* Cs2RbInBiAs (Ima2), temperature: 300: r²SCAN+rVV10 lattice thermal conductivity along the c axis at 300 K (BTE, r2SCAN) 0.32 W m-1 K-1
* hexagonal AlTe (P63/mmc), temperature: 300: r²SCAN+rVV10 lattice thermal conductivity along the c axis at 300 K (BTE, r2SCAN) 1.78 W m-1 K-1
* cubic B4As3P (P-43m), temperature: 300: r2SCAN lattice thermal conductivity along the c axis at 300 K (BTE, r2SCAN) 393.73 W m-1 K-1
* rhombohedral SnGeSe2 (R3m), temperature: 300: r²SCAN+rVV10 lattice thermal conductivity along the c axis at 300 K (BTE, r2SCAN) 1.01 W m-1 K-1
* orthorhombic Sn(OH)N (Cmc21), temperature: 300: r²SCAN+rVV10 lattice thermal conductivity along the c axis at 300 K (BTE, r2SCAN) 45.06 W m-1 K-1
* monoclinic Ga3Al5O12 (Cm), temperature: 300: r2SCAN lattice thermal conductivity along the c axis at 300 K (BTE, r2SCAN) 16.35 W m-1 K-1
* lithium niobite (LiNbO2), temperature: 300: r2SCAN lattice thermal conductivity along the c axis at 300 K (BTE, r2SCAN) 5.29 W m-1 K-1
* ZnInNS (R3m), temperature: 300, grain: 20: r²SCAN+rVV10 lattice thermal conductivity along the c axis at 300 K (BTE, r2SCAN) 17.53 W m-1 K-1
* tetragonal SbBO4 (I41/amd), temperature: 300: r2SCAN lattice thermal conductivity along the c axis at 300 K (BTE, r2SCAN) 28.28 W m-1 K-1
* orthorhombic YOF (Pbca), temperature: 300: r2SCAN lattice thermal conductivity along the c axis at 300 K (BTE, r2SCAN) 6.73 W m-1 K-1
* rhombohedral HfNb3O6 (R-3), temperature: 300: r2SCAN lattice thermal conductivity along the c axis at 300 K (BTE, r2SCAN) 15.18 W m-1 K-1, ratio of lattice thermal conductivity to coefficient of linear thermal expansion at 300 K (r2SCAN) 3.89 MW/m
* half-Heusler TiNiGe (F-43m), temperature: 300, grain: 20: r²SCAN+rVV10 lattice thermal conductivity along the c axis at 300 K (BTE, r2SCAN) 26.83 W m-1 K-1
* SiTe2 (I-42d), temperature: 300: r2SCAN lattice thermal conductivity along the c axis at 300 K (BTE, r2SCAN) 3.60 W m-1 K-1
* cubic Tl2AlTi(AsO4)3 (P213), temperature: 300: r2SCAN lattice thermal conductivity along the c axis at 300 K (BTE, r2SCAN) 1.18 W m-1 K-1
* orthorhombic YF3 (Pnma), temperature: 300: r2SCAN lattice thermal conductivity along the c axis at 300 K (BTE, r2SCAN) 3.10 W m-1 K-1
* wurtzite GaSb (P63mc), temperature: 300: r²SCAN+rVV10 lattice thermal conductivity along the c axis at 300 K (BTE, r2SCAN) 26.69 W m-1 K-1; vs measured: GaSb (zincblende, F-43m): thermal conductivity = 0.32 W/(cm K), or 32 W/(m K) (single crystal, 300 K)
* GeAsP (Pbam), temperature: 300: r²SCAN+rVV10 lattice thermal conductivity along the c axis at 300 K (BTE, r2SCAN) 38.30 W m-1 K-1
* rhombohedral LaNdAl2O6 (R32), temperature: 300: r2SCAN lattice thermal conductivity along the c axis at 300 K (BTE, r2SCAN) 8.43 W m-1 K-1
* Mg3Sb2 (P-3m1), temperature: 300: r2SCAN lattice thermal conductivity along the c axis at 300 K (BTE, r2SCAN) 1.49 W m-1 K-1; vs measured: thermal conductivity = 1.4 W/(m K) (300 K, lattice part, undoped p-type, approximate)
* orthorhombic PdSeS (P212121), temperature: 300: r²SCAN+rVV10 lattice thermal conductivity along the c axis at 300 K (BTE, r2SCAN) 2.05 W m-1 K-1
* cubic Zn3BeTe4 (P-43m), temperature: 300: r2SCAN lattice thermal conductivity along the c axis at 300 K (BTE, r2SCAN) 15.35 W m-1 K-1, r2SCAN gain in phonon thermal conductivity at 300 K with all elements monoisotopic 5.6 %
* chalcopyrite AgInTe2, temperature: 300: r2SCAN lattice thermal conductivity along the c axis at 300 K (BTE, r2SCAN) 2.04 W m-1 K-1; vs measured: thermal conductivity = 0.015 W/(cm K) (chalcopyrite)
* trigonal Mg4Cd2SeS5 (P3m1), temperature: 300: r2SCAN lattice thermal conductivity along the c axis at 300 K (BTE, r2SCAN) 3.01 W m-1 K-1
* orthorhombic RbWSbO6 (Ima2), temperature: 300: r2SCAN lattice thermal conductivity along the c axis at 300 K (BTE, r2SCAN) 1.88 W m-1 K-1
* cubic Zn3BeSe4 (P-43m), temperature: 300: r²SCAN+rVV10 lattice thermal conductivity along the c axis at 300 K (BTE, r2SCAN) 16.45 W m-1 K-1
* trigonal ScAlTeO6 (P312), temperature: 300: r2SCAN lattice thermal conductivity along the c axis at 300 K (BTE, r2SCAN) 11.59 W m-1 K-1
* monoclinic ZnGa3SnN5 (P21), temperature: 300: r2SCAN lattice thermal conductivity along the c axis at 300 K (BTE, r2SCAN) 51.44 W m-1 K-1
* wurtzite MgSe, temperature: 300: r²SCAN+rVV10 lattice thermal conductivity along the c axis at 300 K (BTE, r2SCAN) 26.20 W m-1 K-1
* orthorhombic MgAl2Nb4O10 (Pnnm), temperature: 300: r2SCAN lattice thermal conductivity along the c axis at 300 K (BTE, r2SCAN) 56.83 W m-1 K-1, ratio of lattice thermal conductivity to coefficient of linear thermal expansion at 300 K (r2SCAN) 7.17 MW/m
* rhombohedral AlSiCN (R3m), temperature: 300, grain: 20: r2SCAN lattice thermal conductivity along the c axis at 300 K (BTE, r2SCAN) 220.38 W m-1 K-1
* Tl3AsSe3 (P213), temperature: 300: r²SCAN+rVV10 lattice thermal conductivity along the c axis at 300 K (BTE, r2SCAN) 0.31 W m-1 K-1; vs measured: Tl3AsSe3 (hexagonal, R3m): thermal conductivity = 0.35 W/(m K) (single crystal, 300 K)
* YAl(BO3)2 (R-3), temperature: 300, grain: 20: r2SCAN lattice thermal conductivity along the c axis at 300 K (BTE, r2SCAN) 9.82 W m-1 K-1